Computed values

r2SCAN gives FeGaPb [F-43m] (remark: not the ground state; without LO-TO splitting) a top zone-centre optical mode of 177 cm⁻¹.
SevenNet-0 (machine-learned potential) gives BaPdAsO6 [P312] (remark: without LO-TO splitting) a top zone-centre optical mode of 609 cm⁻¹.